Q: What does a mean-field microkinetic model on r2SCAN+rVV10//rev-vdW-DF2 (worse than guessing on published processes) give for thermal ALD of Ru on Ru(0001) from Ru(cod)(CO)3, then O2, then H2 (doses: 10 Pa for 2 s then 100 Pa for 10 s then 100 Pa for 10 s, with 5 s purges, cod: 1,5-cyclooctadiene) (remark: this model missed its lab check; the model has no sink for the precursor's carbon, so any that stays limits growth; no growth of Ru, with solid C favoured; that may be false, as this functional puts deposition too far uphill)?
A: The net growth per cycle (GPC) of Ru at 300 °C is 0.0051 atoms/nm².